First-principles data

Compound; Symmetry; Functional; Result
HfSiC2; No. 186; mBJ; electron effective mass 0.40 m_0
CuAgB2H8; No. 156; GW (G0W0 from PBE); computed lowest direct bandgap 3.768 eV
ditantalum hydride; No. 12; optB88-vdW; "density of electronic states g(E) within roughly 0.2 eV on either side of the Fermi level 0.535 states/eV per atom; mean carrier speed at the Fermi energy 5.333 10⁵ m/s"
NbW; No. 65; MACE-MPA-0 (machine-learned potential); "Hill-averaged shear modulus G_H 92.75 GPa; isotropic Young's modulus in the Voigt–Reuss–Hill (VRH) scheme 250.6 GPa"